Calculated properties

| formula | symmetry | case | theory | remark | result |
|---|---|---|---|---|---|
| IrHf$_{2}$NbO$_{8}$ | #35 | - | DFT-LDA | - | calculated minimum direct band gap 0.574 eV |
| TaNbC2 | Cm | - | GGA-PBE | doubtful: it includes the strain energy of another functional's geometry | E$_{f}$ -0.63 eV/atom |
| cadmium metaarsenate | #162 | same cell size and shape as MnAs$_{2}$O$_{6}$ | GGA-PBE | - | compression modulus 177 GPa |
| Sc$_{2}$InN$_{3}$ | #164 | - | SevenNet-l3i5 (machine-learned potential) | - | compression modulus 180 GPa |
| InBNAs | #8 | - | PET-OMat-S (machine-learned potential) | doubtful: it includes the strain energy of another functional's geometry | E$_{f}$ 0.39 eV/atom |
| CsCl-type TaW | - | - | DFT-LDA | - | compression modulus 281 GPa |
| ordered Mg$_{0.4}$Zn$_{0.6}$O | #8 | - | GGA-PBEsol | - | E$_{f}$ -1.97 eV/atom |
| hcp Mg | P63/mmc | -2% biaxial strain in the (0001) plane | EAM (force field) | - | strain energy 4.877 meV/atom; direction-averaged in-plane stress σ$_{ip}$ (positive for tension) -1.693 GPa |
| ordered Mg$_{0.25}$Cd$_{0.5}$Zn$_{0.25}$O | #156 | (0001) plane strained biaxially by -1.5% | GGA-PBEsol | - | out-of-plane strain ε$_{⊥}$ for the (0001) orientation 1.448 % |
| ThCr2Si2-type Co2PrSi2 | I4/mmm, tetragonal | -1.6% biaxial strain in the (001) plane | CHGNet 0.3.0 (machine-learned potential) | - | strain energy 3.487 meV/atom; direction-averaged in-plane stress σ$_{ip}$ (positive for tension) -2.205 GPa |
| SiC$_{3}$ | #44 | uniaxial strain ε = +2% along [100] | PBE+D3(BJ) | - | directionally averaged hole effective mass (harmonic mean) 0.541 m₀ |
| HfCo$_{3}$ | #166 | - | r²SCAN | - | average DOS within approximately ±0.4 eV of the Fermi level 0.851 states/eV per atom; spin polarisation near the Fermi level -75.18 %; largest single-site spin moment (m$_{max}$) 1.498 Bohr magnetons |
| cubic SZO | #221 | - | GGA-PBE | - | calculated bandgap energy 3.31 eV |
| ZnSn$_{2}$O$_{5}$ | #63 | - | GGA-PBE | doubtful | directionally averaged hole effective mass (harmonic mean) 1.273 m₀ |
| ZrRu3C | Pm-3m | - | GGA-PBE | - | cell volume per atom 13.8 Å³/atom |
| InZn$_{3}$ | #25 | - | GGA-PBE | - | average DOS within approximately ±0.2 eV of the Fermi level 0.341 states/eV per atom; average v$_{F}$ 11.38 10⁵ m/s |